Task: estimate the DFT (LDA) result for Sc2Ru3Ir (R-3m).
Answer: density of electronic states g(E) within roughly 0.2 eV on either side of the Fermi level 0.897 states/eV per atom

Task: estimate the r2SCAN+rVV10 result for Ca4Pt2FeNiN2 (I4/mmm).
Answer: density of electronic states g(E) within roughly 0.2 eV on either side of the Fermi level 0.258 states/eV per atom, spin polarization around the Fermi energy 58.97 % and largest atomic spin magnetic moment 2.223 μ_B

Task: estimate the DFT-PBEsol result for AgInSeTe (R3m).
Answer: density of electronic states g(E) within roughly 0.2 eV on either side of the Fermi level 0.061 states/eV per atom

Task: estimate the DFT-HSE06 result for TiMo2 (Cmcm).
Answer: density of electronic states g(E) within roughly 0.2 eV on either side of the Fermi level 0.652 states/eV per atom

Task: estimate the DFT (LDA) result for LaCu2SnGe (I4mm).
Answer: density of electronic states g(E) within roughly 0.2 eV on either side of the Fermi level 0.286 states/eV per atom

Task: estimate the DFT-r2SCAN result for SnCd3Se2Te2 (R3m) (in the SnGe3Se2Te2 lattice).
Answer: density of electronic states g(E) within roughly 0.2 eV on either side of the Fermi level 0.148 states/eV per atom

Task: estimate the SCAN result for Ti3Ru4Ir (R-3m).
Answer: density of electronic states g(E) within roughly 0.2 eV on either side of the Fermi level 0.766 states/eV per atom

Task: estimate the r2SCAN+rVV10 result for TiCr5 (C2/m).
Answer: density of electronic states g(E) within roughly 0.2 eV on either side of the Fermi level 0.622 states/eV per atom

Task: estimate the BLYP result for MoCo2 (Immm) (+1% biaxial strain in the (001) plane).
Answer: density of electronic states g(E) within roughly 0.2 eV on either side of the Fermi level 1.366 states/eV per atom, average band velocity magnitude at E_F 2.702 10⁵ m/s, spin polarization around the Fermi energy -38.31 % and largest atomic spin magnetic moment 0.641 μ_B

Task: estimate the optB88-vdW result for TaSb2 (I4/mmm) (on the lattice of HfSb2).
Answer: density of electronic states g(E) within roughly 0.2 eV on either side of the Fermi level 0.626 states/eV per atom

Q: What does LDA (VWN) give for EuAgBi (P63mc)?
A: The density of electronic states g(E) within roughly 0.2 eV on either side of the Fermi level is 0.896 states/eV per atom, the spin polarization around the Fermi energy is 95.63 % and the largest atomic spin magnetic moment is 6.793 μ_B.

Task: estimate the LDA (VWN) result for TaMoS3Te (P3m1).
Answer: density of electronic states g(E) within roughly 0.2 eV on either side of the Fermi level 0.761 states/eV per atom and largest atomic spin magnetic moment 0.000 μ_B